First-principles data

compound & space group & case & theory & result \\
\hline
Ba8Ge8H3 & Cmm2, orthorhombic & - & r2SCAN+rVV10 & volume 28.3 Å³ per atom \\
Ba3Nb8O13 & I4/mmm, tetragonal & compare: mixture & PBEsol against the same mixture & energy in PBEsol above the mixture of its competing phases 35 meV per atom \\
Ti2HgN(10-12) & P6_3/mmc, hexagonal & - & r²SCAN & work function 3.56 eV \\
BaLaNi2N2 & Pmc21 & - & r²SCAN & formation energy -0.72 eV per atom \\